compound & symmetry & system & theory & shear modulus G at small strain [GPa] \\
\hline
CdTe & F-43m & pure shear stress on the (110) plane in the [001] direction & r²SCAN & 20 \\
Mo$_{2}$C & Pbcn & ζ-Fe$_{2}$N structure, a < c < b, shear along [100] on (010), remaining stresses relaxed to zero & r²SCAN & 190 \\
CoAl & Pm-3m & pure shear stress on the (123) plane in the [-1-11] direction & r²SCAN & 125 \\
CuPd & Pm-3m & pure shear stress on the (110) plane in the [1-11] direction & r²SCAN & 27.2 \\
Pt2Si & I4/mmm & in shear on (011) along [11-1], other stresses relaxed & r²SCAN & 67 \\
Co & P6$_{3}$/mmc & pure shear stress on the (0001) plane in the [2-1-10] direction & GGA-PBEsol & 113 \\
AlSb & F-43m & pure shear stress on the (111) plane in the [11-2] direction & r²SCAN & 26.9 \\
Fe & Im-3m & pure shear stress on the (123) plane in the [-1-11] direction & GGA-PBEsol & 90 \\